DFT results

Within r2SCAN+rVV10, a 5-layer stack of WS2 in AbA BcB CbC BaB AcA stacking (stacking notation starts at the bottom, capitals mark anions) is found to have an interlayer spacing between layers 1 and 2 from the bottom (nearest atomic planes) of 3.129 Å, an interlayer spacing between layers 2 and 3 from the bottom (nearest atomic planes) of 3.127 Å, an interlayer spacing between layers 3 and 4 from the bottom (nearest atomic planes) of 3.119 Å and an interlayer spacing between layers 4 and 5 from the bottom (nearest atomic planes) of 3.128 Å.

Within scalar-relativistic CCSD(T), a pair of neutral Xe and Bi atoms in vacuum (state: lowest found, energy reference: free atoms) (remark: not checked against measurements; lacks spin-orbit coupling, which matters here) is found to have a V(r = 3.25 Å) of 0.449 eV, a V(r = 3.5 Å) of 0.202 eV, a V(r = 3.75 Å) of 0.080 eV and a V(r = 4 Å) of 0.022 eV.

Within r2SCAN, V_O in amorphous In-Ga-Zn-O (In:Ga:Zn = 1:4:1 at. ratio) (simulation cell of 174 atoms, sample ID 1, Fermi level at the conduction band bottom, energies vs. ½O<sub>2</sub>) (remark: a learned potential made the glass; not checked against measurements; corrected for the glass's own relaxation) is found to have a formation energy at the most stable site in charge state 0 of 3.07 eV.

Within ωB97M-V//ωB97X-D3(BJ), gaseous SeH(CF3) (name: hydrido(trifluoromethyl)selenium) is found to have a weight of Se-centered 4p orbitals in the relaxed anion's excess-electron orbital of 52 %, a weight of C-centered 2s orbitals in the relaxed anion's excess-electron orbital of 18 %, a weight of C-centered 2p orbitals in the relaxed anion's excess-electron orbital of 14 %, a weight of F-centered 2p orbitals in the relaxed anion's excess-electron orbital of 9 %, a proportion of the added electron's orbital lying outside the occupied shells of the free atoms at the optimized anion geometry of 7 % and a r.m.s. radius of the attached electron's orbital in the geometry-optimised anion of 2.0 Å.

Within PBEsol, diffusion of the interstitial H along the Σ5 (210)[001] symmetric tilt grain boundary in diamond-cubic Si (charge +1) (remark: not checked against measurements; no finite-size charge correction) is found to have a migration barrier along [001] of 0.47 eV, a migration barrier along [1-20] of 0.56 eV and a minimum migration barrier over directions, relative to the bulk value of 0.16 eV.

The reaction O-H* + Si(NCO)4 → O-Si(NCO)3* + HNCO on a-SiO<sub>2</sub> with a surface OH coverage of 4.1 per nm² (1.45 nm² supercell) was studied in rev-vdW-DF2//r2SCAN+rVV10 (remark: r2SCAN+rVV10 missed its lab check on barriers; one patch of a glass that a learned potential made; the adsorbed and transition states count from slightly different forms of the surface; the slab has a lower form), where its barrier height measured from the adsorbed state equals 1.27 eV.

the dissociation of adsorbed CCHCHO into adsorbed CHCHC and O on Ir(111) was studied in rev-vdW-DF2 (remark: this method missed its lab check), where its energy barrier for the surface reaction from the adsorbed initial state equals 1.51 eV.

Within HSE06 on r2SCAN geometries, a Ga atom (bonded to 4 O; 3.24 Å from the defect) at interstitial H (charge -1; as H on metal; nearest metals In at 1.7 Å, In at 3.0 Å, Ga at 3.2 Å, In at 3.3 Å and Zn at 3.6 Å) in reduced-density amorphous InGaZnO<sub>4</sub> (ρ = 4.75 g cm⁻³) (remark: such values missed their lab check; a learned potential made the glass; usually not the lowest form at this charge) is found to have a ⁷¹Ga quadrupolar coupling constant C_Q of -15.7 MHz.

the twin boundary on (32-52) in WC-type MoP was studied in r2SCAN (remark: not checked against measurements), where its W<sub>sep</sub> (to plain, relaxed crystal faces) equals 3.28 J m⁻² and its perfect-crystal cleavage energy for the planes of the boundary equals 4.96 J m⁻².

Within RPBE on r2SCAN geometries, Pt diffusion via vacancies in molybdenum disilicide (MoSi<sub>2</sub>) [I4/mmm] (substitutional on the Si site, paired with a Si vacancy, chemical potentials limited by the elemental phases or spontaneous vacancy formation, competing compounds neglected) (remark: the same calculation in r2SCAN missed its lab check; may not be converged with the cell's size; an upper bound; diffusion in real samples may be far faster) is found to have a Mo-rich activation energy for diffusion via equilibrium vacancies of 2.04 eV and a Si-rich activation energy for diffusion via equilibrium vacancies of 2.73 eV.

The Ru vacancy at the intrinsic stacking fault on (111) in ruthenium (Ru) [Fm-3m] was studied in PBEsol on rescaled r2SCAN geometries (VASP) (remark: not checked against measurements), where its segregation energy at the site closest to the fault plane (negative = bound) equals 0.044 eV and its segregation energy at the lowest-energy site near the fault (negative = bound) equals -0.088 eV.

An O atom (bonded to 4 Al at 1.78 to 1.95 Å; 3.3 Å into the amorphous Al2O3 from the electrode's outer plane) in a stack of amorphous Al2O3 between W(110) electrodes with 6.2 more O per nm² was studied in r2SCAN ΔSCF (remark: atoms' shifts narrowly missed their lab check; one small model of the interface; the stack has a lower, rebuilt form; the oxide's binding energies are probably too high), where its O 1s CEBE (zero at E<sub>F</sub>, scale calibrated to one measured line) equals 532.45 eV.

Within r2SCAN, an In atom (bonded to 5 O; 2.88 Å from the defect) at an O vacancy holding one H (charge -1; as H on metal; the missing O was bonded to 1 In, 1 Ga and 1 Zn; nearest metals Ga at 1.4 Å, In at 1.8 Å, Zn at 2.2 Å, In at 3.2 Å and Zn at 3.3 Å) in amorphous In-Ga-Zn oxide (In:Ga:Zn = 4:2:3) (remark: not checked against measurements; a learned potential made the glass; it may ionize in a larger cell; metals trap two of the electrons, and in HSE06 such forms are almost never as stable as charge +1; without the cell's charged background, about 0.2 eV higher per unit of positive charge; with the core hole its sign may differ) is found to have an initial-state In 1s core-level binding energy shift relative to the In average in the defect-free film of 0.08 eV and a defect-induced initial-state shift in the In 1s binding energy of the same atom of -0.17 eV.

Within rev-vdW-DF2, surface-bound SiCl<sub>3</sub> on silicon-terminated NbSi<sub>2</sub>(10-12) is found to have a net atoms-in-molecules (AIM) charge of the adsorbate of -0.55 e, a work function change upon adsorption at one adsorbate per 1.53 nm² of 0.30 eV and a harmonic ν<sub>max</sub> of the adsorbate of 473 cm⁻¹.

The recoil ejection of O from the surface of bare rutile SnO2(110) (kick along the outward normal to the O atom, which has 2 O-Sn bonds to the surface and is outermost, 1.29 nm² cell at 0 K, one trajectory after a recoil of 6.169 eV) was studied in r2SCAN molecular dynamics, where its PE gain (t = 6.53 fs) equals 1.65 eV, its PE gain (t = 14.99 fs) equals 3.75 eV, its PE gain (t = 26.75 fs) equals 4.81 eV, its PE gain (t = 40.36 fs) equals 5.38 eV and its PE gain (t = 61.36 fs) equals 5.41 eV.

the adsorbed Cl atom on suspended monolayer SnSe with the puckered, black-phosphorus-like structure was studied in rev-vdW-DF2 (remark: a carrier spreads over the cell; its spin or shape changed in this method; not checked against measurements), where its zero-charge defect formation energy, Cl<sub>2</sub> gas reservoir equals -1.12 eV.